Computed values

[r2SCAN with HSE06's shift] amorphous Ge32As5Se63 (remark: a learned potential made the glass; this method failed a lab check: Tauc gap, between like materials): calculated Tauc band gap = 1.60 eV
[r2SCAN with HSE06's shift] amorphous Zn50Si30W20 oxide (remark: a learned potential made the glass): calculated Tauc band gap = 4.43 eV, RI at 633 nm = 1.779
[r2SCAN with HSE06's shift] 20.1Ta2O5–39GeO2–31.2SiO2–9.7Nb2O5 glass (mol%) (remark: a learned potential made the glass): calculated Tauc band gap = 4.69 eV, RI at 633 nm = 1.814
[r2SCAN with HSE06's shift] amorphous Al67Zr33 oxide (remark: a learned potential made the glass): calculated Tauc band gap = 5.44 eV, RI at 633 nm = 1.891